DFT results

Compound & Space group & System & Theory & Remark & Result \\
\hline
bare Rh(111) & - & C atom (bonded to 3 H and N; one of 4 alike) of intact adsorbed SiMe2(NMe2)2, coverage 1.01 per nm² & RPBE ΔSCF on r²SCAN+rVV10 geometries & not checked against measurements & binding-energy shift ΔEB of the C 1s level from that of C bound to 3 H and N in gaseous (CH3)2Si[N(CH3)2]2 after addition of the adsorbate-free surface's work function φ -0.33 eV \\
surface decomposition of SiClI3* to SiClI2* + I* on the Si termination of CoSi2(111) & - & - & optB88-vdW//rev-vdW-DF2 & the same calculation in rev-vdW-DF2 missed its lab check & activation energy (Ea) relative to the adsorbed reactant state 0.35 eV; ETS − E(gas-phase reactant) -0.47 eV \\
Ta5Ga3 & I4/mcm & r2SCAN structure & r²SCAN + spin-orbit coupling + Boltzmann transport with a constant relaxation time & the same calculation in r2SCAN missed its lab check on Hall coefficients for a constant mean free path; so anisotropic that a polycrystal's value can lie far from the mean & 295 K ordinary Hall coeff. (low field, B along a, − for electrons, + for holes) 8.42 ×10⁻¹⁰ m³/C; low-field ordinary Hall coefficient RH at 295 K for B ∥ c 5.72 ×10⁻¹⁰ m³/C; ordinary Hall coefficient R0 in the weak-field limit at 295 K, averaged over directions (negative for electron-like carriers) 7.52 ×10⁻¹⁰ m³/C \\
monoclinic HfO2 & P21/c & interstitial F next to interstitial H, net spin 1 μB at charge +1 and 0 μB at charge 0 & DD-r²SCAN + one-dimensional multiphonon theory with HSE06 coupling & the host also self-traps holes; from an extrapolated curve; near or past the s-wave limit, so it only shows fast capture; such values missed their lab check badly, and real capture can be far faster & direct multiphonon hole capture cross-section at 300 K, charge state 0 2e-14 cm² \\
amorphous oxide of In and Zn in the atomic ratio 1:2 & - & O atom (neighbours Zn at 2.02 Å (which has 4 O), Zn at 2.06 Å (4 O), Zn at 2.09 Å (4 O), In at 2.12 Å (5 O); 2.34 Å from the defect) at an O vacancy (charge +2; the missing O was bonded to 3 In and 2 Zn; nearest metals Zn at 2.2 Å, In at 2.4 Å, In at 2.4 Å, Zn at 2.4 Å and In at 2.6 Å) & HSE06 ΔSCF on r²SCAN geometries & not checked against measurements; a learned potential made the glass; without the cell's charged background, about 0.2 eV higher per unit of positive charge & EB(O 1s) − ⟨EB(O 1s, defect-free film)⟩ 0.58 eV \\
elementary step TiCl4* + AlH2* → AlH2Cl* + TiCl3* on the Al-terminated (110) surface of γ-TiAl & - & - & RPBE//rev-vdW-DF2 & this method puts whole depositions too far uphill; a bond is so stretched that an adsorbate may be little more than its pieces; may include the slab's own magnetism & energy change of the surface reaction, each species adsorbed on its own -0.13 eV \\
Co(0001) with a single adatom & - & reaction Co(tfac)2* → Co(tfac)2(g) (tfac = trifluoroacetylacetonate) at the added Co atom (originally bonded to 3 Co), A = 1.31 nm² per surface cell & RPBE//r²SCAN+rVV10 & not checked against measurements; another spin state is close in energy; crowded by its periodic images & desorption energy (E_des) of the etch product -1.35 eV \\
boron nitride (BN) & F-43m & magnesium atom occupying a boron lattice site (MgB) & HSE & not checked against measurements & 300 K emission peak width (FWHM) for capture of a CBM electron by the 0 charge state 0.57 eV \\
disordered RuO2 layer on Ru(0001), with 3.8 OH per nm² (a model of ruthenium's native oxide) & - & reaction O-H* + Ru(tmm)(CO)3 → O-Ru(CO)3(tmm·H)* (Ru(tmm)(CO)3 = tricarbonyl(trimethylenemethane)ruthenium) at a full inhibitor layer of aniline (bound by aniline + OH* → C6H6N* + H2O; 3.8 per nm²), less one molecule per cell,, 1.57 nm² cell & rev-vdW-DF2//r²SCAN+rVV10 & not checked against measurements; its electronic state is in doubt; one patch of a glass that a learned potential made; other bonds change too & energy of the adsorbed products relative to the separated reactants -0.11 eV \\
cleavage of hydrogen from surface-bound NH2, with NH and H both staying adsorbed, on θ-CuAl2(001) terminated by aluminum & - & - & rev-vdW-DF2 & this method missed its lab check & activation energy (Ea) relative to the adsorbed reactant state 1.21 eV \\
Si(110) surface with all other surface sites capped by H & - & reaction CH3* + H* → CH4(g) (recombinative desorption) at two top atoms that surface each other across a trough (Ge-CH3 and Ge-H), lateral cell area of 1.25 nm² & rev-vdW-DF2//r²SCAN+rVV10 & r2SCAN+rVV10 missed its lab check on barriers; a state with two lone dangling bonds may have a lower, spin-polarized form & ΔE‡ (from the start of the path) 2.17 eV; reverse reaction barrier relative to the adsorbed product state 1.04 eV \\
gas-phase reaction BCl2(OSiH3) → BCl2 + OSiH3 & - & - & a collision-limit estimate on ωB97M-V//PBE0-D3(BJ) & not checked against measurements & log10(k∞,max/s⁻¹) at 200 °C -50.3; log10(k∞,max/s⁻¹) at 300 °C -38.2; log10(k∞,max/s⁻¹) at 400 °C -29.7 \\
CH2CCH* + O* → CH2CC* + OH* on Mo(111) & - & - & harmonic transition-state theory on rev-vdW-DF2 & this method missed its lab check on barriers & log10 of the forward rate coefficient in s⁻¹ per surface site at 200 °C, for unit coverages of the reactants -0.5; log10 of the forward rate coefficient in s⁻¹ per surface site at 300 °C, for unit coverages of the reactants 1.9; log10 of the forward rate coefficient in s⁻¹ per surface site at 400 °C, for unit coverages of the reactants 3.6; log₁₀(k_−1/s⁻¹), reverse step, per site with θ = 1 for each reacting adsorbate, T = 300 °C 4.0 \\
amorphous oxide of In and Zn in the atomic ratio 1:1 & - & In atom (neighbours O at 2.04, 2.09, 2.31 and 2.37 Å; H at 1.70 Å; nearest metal Zn at 3.14 Å; 1.7 Å from the defect) at an O vacancy holding one H (charge -1; as H on metal; the missing O was bonded to 4 In; nearest metals In at 1.9 Å, In at 2.1 Å, In at 2.3 Å, In at 2.6 Å and Zn at 3.1 Å) & r²SCAN ΔSCF & not checked against measurements; a learned potential made the glass; it may ionize in a larger cell; metals trap two of the electrons, and in HSE06 such forms are almost never as stable as charge +1; without the cell's charged background, about 0.2 eV higher per unit of positive charge & EB(In 3d) − ⟨EB(In 3d, defect-free film)⟩ -0.28 eV \\
amorphous Si3N4 surface with 4.3 NH2 nm⁻² and 4.3 NH nm⁻² & - & CF3COOH adsorbed, slab cell with a surface area of 1.16 nm² & ωB97M-V//r²SCAN+rVV10 & not checked against measurements; one patch of a glass that a learned potential made; the slab has a lower form & molecular ΔE_ads (negative for binding) -0.92 eV \\
gaseous MoBr2(CO)3 & - & name: dibromotricarbonylmolybdenum & binary-encounter-Bethe (BEB) theory on Hartree-Fock orbitals with an ωB97M-V threshold & not checked against measurements; Hartree-Fock's electronic state may differ from DFT's; a ground state's spin is unsure & total electron impact ionisation cross-section at 10 eV 0.226 Å²; total electron impact ionisation cross-section at 12 eV 0.932 Å²; total electron impact ionisation cross-section at 15 eV 3.27 Å²; total electron impact ionisation cross-section at 20 eV 6.96 Å²; total electron impact ionisation cross-section at 30 eV 12.9 Å²; total electron impact ionisation cross-section at 50 eV 17.9 Å² \\
amorphous Al2O3 with 7.2 OH per 100 Å² of surface & - & reaction [C2H5O]* + Mo(cht)(CO)3 → [C2H5O]Mo(cht)(CO)2* + CO (Mo(cht)(CO)3 = tricarbonyl(cycloheptatriene)molybdenum) at a full inhibitor layer of ethanol (bound by EtOH + OH* → C2H5O* + H2O; 5.4 per nm²), slab cell with a surface area of 1.11 nm² & HSE06-D3(BJ)//r²SCAN+rVV10 & not checked against measurements; one patch of a glass that a learned potential made; the slab has a lower form & energy of the adsorbed products relative to the separated reactants 1.33 eV \\
amorphous SiO2 with 4.1 OH per nm² & - & reaction O-H* + Ru(acac)3 → O-Ru(acac)2* + Hacac (Ru(acac)3 = tris(acetylacetonato)ruthenium) at a full inhibitor layer of bis(dimethylamino)dimethylsilane (bound by SiMe2(NMe2)2 + H* → SiC4H12N* + C2H7N; 2.1 per nm²), less one molecule per cell,, 1.45 nm² cell, gas at 10 Pa & transition-state theory on r²SCAN+rVV10 & not checked against measurements; one patch of a glass that a learned potential made; the reference layer relaxed to a lower form; the slab has a lower form; with estimated vibrations & log10 of the rate coefficient for desorption of the gaseous product in s⁻¹ at 250 °C 6.8; log10 of the reaction probability per surface collision at 250 °C -11.2 \\
product complex for the gas-phase abstraction reaction MoF5 + SiH3 → MoF4 + SiH3F & - & in the S = 1 spin state & ωB97X-D3(BJ) & - & entropy minus the summed entropies of the isolated reactants, all at 1 bar and 298 K -130.3 J/(mol K); Hirshfeld fragment charge (first reactant) -0.28 e; fragment spin population of reactant 1 1.99 \\
the reaction OH* → H* + O* on Al/Sc-terminated Al3Sc(111) & - & - & r²SCAN+rVV10//rev-vdW-DF2 & not checked against measurements & energy change of the surface reaction, each species adsorbed on its own -1.16 eV \\
2H-aluminum nitride & - & antisite aluminum on the nitrogen sublattice (AlN), charge state 0, S = 1, approximately C_3v symmetry & HSE & - & net unpaired spin on all aluminum atoms combined 1.48 electrons; net unpaired spin on all nitrogen atoms combined 0.52 electrons \\
dissociation of adsorbed CO into C* and O* on Ru(10-15) & - & - & r²SCAN+rVV10//rev-vdW-DF2 & the same calculation in rev-vdW-DF2 missed its lab check & activation energy (Ea) relative to the adsorbed reactant state 0.94 eV; ETS − E(gas-phase reactant) -1.46 eV \\
gaseous B(NH2)2 & - & name: diamidoboron & ωB97M-V without VV10//ωB97X-D3(BJ) & not checked against measurements & rotationally averaged electronic polarisability in the static limit 5.93 Å³ \\
amorphous oxide of Ga and Zn in the atomic ratio 1:2 & - & O atom (bonded to 1 Ga and 2 Zn; to 2 Ga and 2 Zn without the defect; 2.70 Å from the defect) at an O vacancy holding two H (charge 0; as two H on metals; the missing O was bonded to 2 Ga and 1 Zn; nearest metals Ga at 1.8 Å, Zn at 2.0 Å, Zn at 2.5 Å, Zn at 2.6 Å and Zn at 3.5 Å) & r²SCAN & such values missed their lab check; a learned potential made the glass; includes a lasting rearrangement of the glass; the sign means little, as η is near 1 & C_Q(¹⁷O) 4.31 MHz; ηQ 0.95 \\